First-principles data

Within r2SCAN on r2SCAN+rVV10 geometries, an O atom (in CHO2; bonded to C, and to Hf of the surface) of reacted HCOOH (split into CHO2 (on Hf) and H (on O)) on hydroxyl-covered monoclinic HfO<sub>2</sub>(001) with a bridging OH density of 7.6 × 10¹⁴ cm⁻² (coverage 0.95 per nm²) (remark: other products may be lower) is found to have a Q<sub>Bader</sub> of O (ground state) of -1.27 e, an atoms-in-molecules (AIM) charge on O with the core vacancy present and its charge counted of -0.73 e and an adsorbate's uptake of Bader electrons in response to core ionisation (overstates the charge transfer) of 0.18.